Calculated properties

| Compound | Symmetry | System | Functional | Result |
|---|---|---|---|---|
| Sc-Ir-Ag compound Sc$_2$IrAg | P4/mmm | - | HSE06 hybrid DFT | electronic density of states near the Fermi level (within about 0.2 eV) 0.407 states/eV per atom; Fermi-surface average of v$_F$ 5.271 10⁵ m/s |
| KSmTe2 | R-3m | - | BEEF-vdW | electronic density of states near the Fermi level (within about 0.2 eV) 1.837 states/eV per atom; Fermi-surface average of v$_F$ 0.640 10⁵ m/s; spin polarization around the Fermi energy 88.50 %; maximum local spin moment 5.322 μB |
| Ta-Co-Cu-Al compound TaCoCuAl | Pmm2 | - | HSE12 | electronic density of states near the Fermi level (within about 0.2 eV) 0.377 states/eV per atom; Fermi-surface average of v$_F$ 4.987 10⁵ m/s |
| SnS | I41md | - | MS1 | electronic density of states near the Fermi level (within about 0.2 eV) 0.148 states/eV per atom |
| Ti-Pt compound Ti$_3$Pt | Pm$\bar{3}$n | +2% biaxial strain parallel to (111) | DFT (PBEsol) | electronic density of states near the Fermi level (within about 0.2 eV) 1.219 states/eV per atom; energy difference ΔE with respect to the unstrained lattice 8.063 meV atom⁻¹; mean biaxial stress (tension positive) 4.212 GPa |
| γ-MoC | - | +1% biaxial strain parallel to (10$\bar{1}$0) | v2-sregTM | electronic density of states near the Fermi level (within about 0.2 eV) 0.208 states/eV per atom; Fermi-surface average of v$_F$ 5.524 10⁵ m/s |
| V-Sn compound V$_2$Sn | I4/mmm | - | OFR2 | electronic density of states near the Fermi level (within about 0.2 eV) 0.662 states/eV per atom; Fermi-surface average of v$_F$ 3.232 10⁵ m/s |
| Ba-Cu-Zn compound BaCuZn$_2$ | R3m | - | r²SCAN+SOC | electronic density of states near the Fermi level (within about 0.2 eV) 0.549 states/eV per atom; Fermi-surface average of v$_F$ 5.534 10⁵ m/s |
| hexagonal VB$_2$ | - | [0001] axis strained uniaxially by -1.5% | r2SCAN meta-GGA | electronic density of states near the Fermi level (within about 0.2 eV) 0.373 states/eV per atom; Fermi-surface average of v$_F$ 5.210 10⁵ m/s; energy difference ΔE with respect to the unstrained lattice 2.632 meV atom⁻¹; axial stress under uniaxial loading (tensile positive) -7.327 GPa |
| Hf$_3$TiCN$_3$ | Pmmm | - | HSE06 hybrid DFT | electronic density of states near the Fermi level (within about 0.2 eV) 0.292 states/eV per atom; polycrystalline shear modulus in the Voigt-Reuss-Hill approximation 190.5 GPa; modulus of elasticity (Hill average) 464.2 GPa; Poisson's ratio from the Hill-averaged bulk and shear moduli 0.218; longitudinal sound velocity v$_l$ (polycrystalline) 6.723 km/s; shear sound speed (polycrystalline) 4.035 km/s |
| Lu2Ni2Al | Immm | - | r2SCAN meta-GGA | electronic density of states near the Fermi level (within about 0.2 eV) 0.579 states/eV per atom |
| Y3AuZn2 | P-3m1 | - | r2SCAN meta-GGA | electronic density of states near the Fermi level (within about 0.2 eV) 0.642 states/eV per atom; unscreened plasma energy averaged over polarisation directions 3.820 eV; ab-plane unscreened plasma frequency 4.029 eV; intraband plasma energy for polarisation parallel to the c axis 3.362 eV; ρ × λ (directional average) 15.73 10⁻¹⁶ Ω m²; ρ$_{0λ}$ within the basal plane 14.26 10⁻¹⁶ Ω m² |